First-principles data

Crystal  Symmetry  System  Method  Remark  Result
α-OSn  P4/nmm  K-vacancy pair (KSn–VO), charge +1, atom: K with 3 O at 2.60 to 2.62 Å, part of the defect  r2SCAN meta-GGA  -  ground-state Bader charge of K 0.81 e
MoN  Pnma  K migration by the vacancy mechanism, on Mo's site, paired with a vacancy of Mo, axes b < c < a  r2SCAN meta-GGA  a structure wasn't relaxed in its final electronic state  Q_Bader(K), lowest-energy state 0.68 e; magnetic moment of K in the lowest-energy state 0 μB; relaxation volume in the lowest-energy state 4.6 Å³; shortest K–N interatomic distance in the most stable configuration 2.28 Å; shortest K–Mo interatomic distance in the most stable configuration 2.74 Å
an extra K atom in amorphous Zr41Si11N48  -  relaxed from the largest voids, mean over sites  r2SCAN meta-GGA  a learned potential made the glass  atoms-in-molecules (AIM) charge on K in its relaxed site 0.70 e; Bader volume of K at its equilibrium site 16.4 Å³; local moment on the K atom at its resting site 0 μB; d_min(K–X) at rest, X = any neighbouring atom 2.57 Å
NbSi2  P6222  K on Si's site  r2SCAN meta-GGA  -  Bader charge on K 0.47 e; magnetic moment on the K atom 0 μB; V_rel 15.0 Å³; d_min(K-Nb) 2.77 Å; d_min(K-Si) 2.78 Å
an extra K atom in amorphous SnO2  -  charge +1, mean over cells  r2SCAN meta-GGA  a learned potential made the glass  Bader net charge qB of K at the top of the migration barrier 0.76 e; total magnetic moment at the transition state of migration 0.0 μB; closest-atom distance from K in the transition-state configuration for migration 2.30 Å; strain energy of the glass at the transition state of migration 2.95 eV
K interstitial in a-TaB2  -  initially placed in the largest voids and relaxed, averaged over sites  r2SCAN meta-GGA  a learned potential made the glass  atoms-in-molecules (AIM) charge on K in its relaxed site 0.51 e; Bader volume of K at its equilibrium site 12.2 Å³; local moment on the K atom at its resting site 0 μB; d_min(K–X) at rest, X = any neighbouring atom 2.44 Å
WSi2  I4/mmm  K migration by the vacancy mechanism, on Si's site, paired with a vacancy of Si  r2SCAN meta-GGA  -  Q_Bader(K), lowest-energy state 0.46 e; magnetic moment of K in the lowest-energy state 0 μB; relaxation volume in the lowest-energy state 8.7 Å³; shortest K–W interatomic distance in the most stable configuration 2.41 Å; shortest K–Si interatomic distance in the most stable configuration 2.66 Å